Computed values

r2SCAN+rVV10 predicts that an unsupported (110) thin film of I41/amd anatase TiO2 with a thickness of 12 metal-atom layers (3 H2O adsorbed on each surface per 25 Å² cell) (remark: not checked against measurements; some molecules are loosely bound and turn easily; sensitive to the arrangement of H) has an interlayer relaxation between cation layers 1 and 2 relative to the bulk (numbered from the surface with the higher vacuum level) of -1.3 %, an interlayer relaxation between cation layers 2 and 3 relative to the bulk (numbered from the surface with the higher vacuum level) of 1.1 %, an interlayer relaxation between cation layers 3 and 4 relative to the bulk (numbered from the surface with the higher vacuum level) of -0.5 %, an interlayer relaxation between cation layers 4 and 5 relative to the bulk (numbered from the surface with the higher vacuum level) of 0.4 %, an interlayer relaxation between cation layers 5 and 6 relative to the bulk (numbered from the surface with the higher vacuum level) of -0.6 % and an interlayer relaxation between cation layers 6 and 7 relative to the bulk (numbered from the surface with the higher vacuum level) of 0.6 %.
HSE06 gives a nearest-neighbor Cl_O–Ca_Zr pair in m-zirconium oxide (charge -2, spin 1/2, on the O site with 3 Zr at a mean 2.09 Å, about C1 symmetry, nucleus: Zr with 7 O at 2.06 to 2.29 Å, 5.56 Å from the atom with the most spin) a net unpaired spin inside the atomic Voronoi polyhedron of 0.005 electrons, a local s-channel spin population (PAW-sphere projection) of 0.001 electrons and a d-orbital spin population in the atom's PAW sphere of 0.004 electrons.